Computed values

The (100) surface of VFePt2 (space group Pmmn) (8.6 Å film) was studied in PBEsol (remark: doubtful), where its magnetic moment per atom equals 0.42 μ_B/atom.
Within PBEsol, Si substituting for Al (9-fold site) in RuAl3 (space group P42/mnm) (1 in 24) (remark: doubtful) is found to have a net spin magnetic moment per cell of 0.087 Bohr magnetons and a maximum local spin moment of 0.010 Bohr magnetons.
intermetallic Nb4W3Mo4 (space group C2/m) was studied in PBEsol, where its DOS within ~0.4 eV of EF equals 0.532 states/eV per atom, its Hill shear modulus equals 106.6 GPa, its Young's modulus (Voigt–Reuss–Hill average) equals 280.7 GPa, its Poisson's ratio (Hill) equals 0.317, its vL (polycrystal) equals 5.700 km/s and its transverse wave speed cT in a polycrystalline solid equals 2.950 km/s.
Within optB86b-vdW, AgLiMnAsTe4 (space group I-4) is found to have a DOS within ~0.4 eV of EF of 0.299 states/eV per atom, a spin polarization near the Fermi level of 46.61 % and a maximum local spin moment of 3.736 Bohr magnetons.
Within r²SCAN, Vac_Ta^× in intermetallic Ta2VPd9 (space group P4/mmm) (24-atom cell) (remark: not the ground state) is found to have a mean radial shift ⟨Δr⟩ of the defect's first neighbours (negative if inward) of 0.012 angstrom and a displacement d_max of the most displaced host atom of 0.239 angstrom.
Within AK13, Ag4Ga4Se7S (space group P1) is found to have an effective mass of electrons of 0.21 m₀.
Pt_W in hexagonal tungsten trioxide (space group P6/mmm) (16.7% Pt) was studied in revTPSS, where its net spin magnetic moment per cell equals 2 Bohr magnetons and its maximum local spin moment equals 0.543 Bohr magnetons.
P substituting for O (site 1 of 6) in Y4Zr3O12 (space group P-1) (1 in 24) was studied in PBEsol, where its net spin magnetic moment per cell equals 1 Bohr magnetons and its maximum local spin moment equals 0.365 Bohr magnetons.
Ca2MgO3 (calcium magnesium oxide) (space group Immm) was studied in HSE03, where its computed Eg equals 5.62 eV.
Within r²SCAN, Ba3MgAg2 (space group P4/mmm) is found to have an atomic volume of 36.6 Å³/atom.
Within EAM (force field), Fe5PtPd4 (space group P4/mmm) is found to have a bulk modulus B0 of 181 GPa.
Gd2CCl(11-20) (space group R-3m) (7.3 Å film) was studied in PBEsol, where its electron work function equals 2.75 eV.
Within r²SCAN, Ti3Nb3C2 (titanium niobium carbide) (space group Pmm2) is found to have an atomic volume of 14.8 Å³/atom.
intermetallic WCo (space group P63/mmc) was studied in HSE06, where its computed Eg equals 0.00 eV.
Bi_Se in Sr2Mn2OSe2F2 (space group I4/mmm) (1 in 8) was studied in B1WC, where its computed maximum gap around the Fermi energy equals 1.559 eV and its computed electronic gap between occupied and empty levels equals 0.000 eV.
Within PBEsol, Cu_In^× in intermetallic GdCu4In (space group F-43m) (24-atom cell, from the pure elements) is found to have an E_f of 0.89 eV.